Computed values

1. tungsten thermal ALD on the W(110) surface by alternating WO2Cl2 and O2 pulses, doses: 10 Pa for 2 s then 100 Pa for 10 s, with 5 s purges: a mean-field microkinetic model on r²SCAN+rVV10//rev-vdW-DF2 (worse than guessing on published processes) (remark: this model missed its lab check; saturation is unsure, as dense layers rebuild the surface; no growth of W, with solid WO3 favoured; that may be false, as this functional puts deposition too far uphill) net growth per cycle (GPC) of W at 100 °C 0.00 atoms/nm²